Computed values

In9Y2Ca (P4/mmm, no. 123), neutral V_In (site 2 of 4), 24-atom cell; r2SCAN (remark: doubtful); electronic density of states near the Fermi level (within about 0.4 eV): 0.454 states/eV per atom
GaFe (R-3m, no. 166); r2SCAN; electronic density of states near the Fermi level (within about 0.4 eV): 0.442 states/eV per atom; degree of spin polarisation around EF: -58.93 %; largest single-site spin moment (m_max): 2.709 μ_B
ScY2N3 (Immm, no. 71), (010)-oriented surface, 7.1 Å film; HSE06; computed electronic band gap: 1.22 eV
ordered Hf0.25Zr0.5Ti0.25N (P4mm, no. 99), (110)-oriented surface, 11.2 Å film; PET-OMat-S (machine-learned potential); surface energy per unit area: 1.13 J m-2